Computed values

SrSnGe$_2$S$_6$ [C2/c]; r2SCAN+rVV10; mass density 3.60 g/cc
orthorhombic LiTiO(PO$_4$); DFT-r2SCAN; m$_e$* (DOS) 14 m_e; 300 K effective density of conduction-band states N$_C$ 1.4e+21 cm⁻³; energy separation between the two lowest conduction bands 0.00 eV; hole effective mass 2.9 m_e; valence band DOS mass 5.2 m_e; 300 K effective density of valence-band states N$_V$ 2.9e+20 cm⁻³